Simulation summary

* Sc2Mn4Si5 (Ibam, No. 72): r2SCAN average Bader volume of Sc 10.1 Å3, average Bader volume of Mn 11.9 Å3, average Bader volume of Si 16.9 Å3
* CsErCdSe3 (Cmcm, No. 63): r2SCAN+rVV10 shortest Cd–Se bond length 2.59 Å, shortest Er–Se bond length 2.87 Å, shortest Cs–Se bond length 3.60 Å
* CuCmS2 (P2_1/c, No. 14): r2SCAN hole mass 6° off [101] 0.36 mₑ, hole mass 9° off [10−1] 1.3 mₑ, hole mass along the b-axis 2.0 mₑ
* La8Ir3Te4Se (R-3m, No. 166): r2SCAN+rVV10 electronic density of states at the Fermi level N(E_F) 0.68 per eV per atom
* CaPd6Bi2 (P-3m1, No. 164): r2SCAN shortest Pd–Bi bond length 2.67 Å, Pd–Pd nearest-neighbor distance 2.72 Å, shortest Ca–Pd bond length 3.10 Å
* Cu2ZnGeTeS3 (Cm): r2SCAN energy separation ΔE to the next valence band 0.13 eV
* LaPoI (Pmmn, No. 59): r2SCAN+rVV10 ⟨q_Bader⟩(La) 1.75 e, ⟨q_Bader⟩(Po) -1.09 e, ⟨q_Bader⟩(I) -0.66 e
* KLi2SnF8 (P-1, No. 2): r2SCAN μ_0M_s 0.070 T